First-principles data

## RbLi2BiBr3Cl3 in P1, #1, (100) biaxial strain, ε = -1%
r²SCAN results
lattice parameter a: 6.825 Å
b-axis lattice constant: 6.740 Å
c-axis length: 8.842 Å
calculated density: 3.404 g/cc
average distance from each atom to its closest neighbor: 2.677 Å
shortest center-to-vertex distance in the Rb coordination polyhedron: 3.230 Å

## Si3CSn2 in Imm2
r²SCAN results
lattice parameter a: 3.895 Å
b-axis lattice constant: 3.770 Å
c-axis length: 16.87 Å
calculated density: 4.475 g/cc
average distance from each atom to its closest neighbor: 2.277 Å
average distance from C to its 4 nearest neighbors: 2.191 Å

## Cs2SF4Cl2 in I4/m, #87
PBEsol results
lattice parameter a: 7.116 Å
c-axis length: 9.725 Å
calculated density: 3.000 g/cc
average distance from each atom to its closest neighbor: 2.211 Å

## gallium nitride (GaN)
r²SCAN results
lattice parameter a: 3.189 Å
c-axis length: 5.194 Å
calculated density: 6.080 g/cc
average distance from each atom to its closest neighbor: 1.949 Å
shortest center-to-vertex distance in the Ga coordination polyhedron: 1.949 Å
maximum distance from Ga to its first-shell neighbors: 1.956 Å
measured: a = 3.19, c = 5.18 Å (hexagonal), density = 6.095 g/cm³